## NaInSe2 (P-3m1, No. 164), -3% biaxial strain in the (0001) plane
MN15-L results
theoretical band gap: 1.72 eV

## Ag5In (P4/mmm, No. 123)
PBEsol results
theoretical band gap: 0.00 eV

## KNaCdO2 (C2/m)
HSE06 results
theoretical band gap: 2.47 eV

## Mg2ZnN2 (I4/mmm), at 12 GPa
HSE06 results
theoretical band gap: 1.07 eV

## ordered AgAlS1.5Se0.5 (C2, No. 5)
SCAN results
theoretical band gap: 2.22 eV

## AlB2P3 (P3m1, No. 156)
HSE06 results
theoretical band gap: 0.94 eV

## RbKCaH4 (I4mm, No. 107)
BEEF-vdW results
theoretical band gap: 3.61 eV

## ordered TiPtGe0.5Si0.5 (R3m, No. 160)
HSE06 results
theoretical band gap: 1.68 eV